With r2SCAN+rVV10, we obtain for wurtzite-type GaN with yttrium substituted on 8.33% of the cation sites ((0001) film at +2% biaxial strain, one quasi-random Ga44Y4N48 cell) an effective coordination number around Ga of 4.0, a mean bond length of gallium atoms of 1.970 angstrom, an effective coordination number around Y of 4.1, a mean bond length of yttrium atoms of 2.226 angstrom, an effective coordination number around N of 3.9 and a mean bond length of nitrogen atoms of 1.979 angstrom.
Calculations on cubic rocksalt (B1) GaN with calcium and tantalum substituting 16.7% and 8.33% of the cations, respectively (stress-free, one quasi-random Ga36Ca8Ta4N48 cell) with r2SCAN+rVV10 yield an effective coordination number around Ga of 4.5, a mean bond length of gallium atoms of 2.040 angstrom, an effective coordination number around Ta of 5.2, a mean bond length of tantalum atoms of 2.068 angstrom, an effective coordination number around Ca of 5.7 and a mean bond length of calcium atoms of 2.411 angstrom.
Calculations on wurtzite GaN with Mg on 2.08% of the cation sites and O on 2.08% of the anion sites (stress-free, one quasi-random Ga47MgN47O cell) with r2SCAN+rVV10 yield an effective coordination number around Ga of 4.0, a mean bond length of gallium atoms of 1.943 angstrom, an effective coordination number around Mg of 4.0, a mean bond length of magnesium atoms of 2.026 angstrom, an effective coordination number around N of 4.0 and a mean bond length of nitrogen atoms of 1.943 angstrom.
With r2SCAN+rVV10, we obtain for t-phase (P42/nmc) ZrO2 with Ga and Sc dopants on 3.12% and 3.12% of the cation sites and compensating vacancies on 1.56% of the O sublattice (stress-free, one quasi-random Zr30GaScO63 cell) an effective coordination number around Ga of 4.0, a mean bond length of gallium atoms of 1.890 angstrom, an effective coordination number around Zr of 6.7, a mean bond length of zirconium atoms of 2.154 angstrom, an effective coordination number around Sc of 6.2 and a mean bond length of scandium atoms of 2.143 angstrom.
With r2SCAN+rVV10, we obtain for wurtzite GaN co-doped with Zn (4.17% of cation sites) and Hf (4.17% of cation sites) (stress-free, one quasi-random Ga44Zn2Hf2N48 cell) an effective coordination number around Ga of 4.0, a mean bond length of gallium atoms of 1.946 angstrom, an effective coordination number around Zn of 4.0, a mean bond length of zinc atoms of 2.024 angstrom, an effective coordination number around Hf of 4.0 and a mean bond length of hafnium atoms of 2.036 angstrom.
With r2SCAN+rVV10, we obtain for monoclinic (P21/c) Hf0.5Zr0.5O2 with Ga on 12.5% of the cation sites and compensating vacancies on 3.12% of the O sites (stress-free, one quasi-random Hf14Zr14Ga4O62 cell) an effective coordination number around Ga of 5.0, a mean bond length of gallium atoms of 1.957 angstrom, an effective coordination number around Hf of 6.6, a mean bond length of hafnium atoms of 2.119 angstrom, an effective coordination number around Zr of 6.4 and a mean bond length of zirconium atoms of 2.124 angstrom.
With r2SCAN+rVV10, we obtain for t-phase Hf0.5Zr0.5O2 (P42/nmc) with 6.25% Ga (cation-site basis) and 1.56% compensating O vacancies (O-site basis) (clamped to the polar phase's (001) plane at 0% biaxial strain, in its own lowest orientation, one quasi-random Hf15Zr15Ga2O63 cell) (remark: the tetragonal cell is distorted, and is tetragonal only on average) an effective coordination number around Ga of 4.1, a mean bond length of gallium atoms of 1.889 angstrom, an effective coordination number around Hf of 6.2, a mean bond length of hafnium atoms of 2.117 angstrom, an effective coordination number around Zr of 6.4 and a mean bond length of zirconium atoms of 2.141 angstrom.
With r2SCAN+rVV10, we obtain for wurtzite GaN with Zn on 25% of the cation sites and Ti on 25% of the cation sites (stress-free, one quasi-random Ga24Zn12Ti12N48 cell) an effective coordination number around Ga of 3.9, a mean bond length of gallium atoms of 1.945 angstrom, an effective coordination number around Zn of 3.9, a mean bond length of zinc atoms of 2.025 angstrom, an effective coordination number around Ti of 3.9 and a mean bond length of titanium atoms of 1.920 angstrom.
With r2SCAN+rVV10, we obtain for GaN in the flat-layer P6_3/mmc-type hexagonal structure (planarity imposed), 41.7% of cation sites occupied by Sc (clamped to the wurtzite phase's (0001) plane at +1% biaxial strain, one quasi-random Ga28Sc20N48 cell) an effective coordination number around Ga of 3.3, a mean bond length of gallium atoms of 1.911 angstrom, an effective coordination number around Sc of 4.3, a mean bond length of scandium atoms of 2.073 angstrom, an effective coordination number around N of 3.6 and a mean bond length of nitrogen atoms of 1.969 angstrom.
With r2SCAN+rVV10, we obtain for wurtzite GaN with In on 16.7% of the cation sites ((0001) film at +1% biaxial strain, one quasi-random Ga40In8N48 cell) an effective coordination number around Ga of 4.0, a mean bond length of gallium atoms of 1.962 angstrom, an effective coordination number around In of 4.0, a mean bond length of indium atoms of 2.130 angstrom, an effective coordination number around N of 3.9 and a mean bond length of nitrogen atoms of 1.980 angstrom.
With r2SCAN+rVV10, we obtain for wurtzite GaN co-doped with Ca (12.5% of cation sites) and Si (12.5% of cation sites) (stress-free, one quasi-random Ga36Ca6Si6N48 cell) an effective coordination number around Ga of 3.8, a mean bond length of gallium atoms of 1.945 angstrom, an effective coordination number around Si of 3.9, a mean bond length of silicon atoms of 1.780 angstrom, an effective coordination number around Ca of 4.0 and a mean bond length of calcium atoms of 2.244 angstrom.
Calculations on t-phase Hf0.5Zr0.5O2 (P42/nmc) with 12.5% Ga (cation-site basis) and 3.12% compensating O vacancies (O-site basis) (clamped to the polar phase's (001) plane at -2% biaxial strain, in its own lowest orientation, one quasi-random Hf14Zr14Ga4O62 cell) with r2SCAN+rVV10 (remark: the tetragonal cell is distorted, and is tetragonal only on average) yield an effective coordination number around Ga of 4.4, a mean bond length of gallium atoms of 1.900 angstrom, an effective coordination number around Hf of 6.6, a mean bond length of hafnium atoms of 2.116 angstrom, an effective coordination number around Zr of 6.7 and a mean bond length of zirconium atoms of 2.141 angstrom.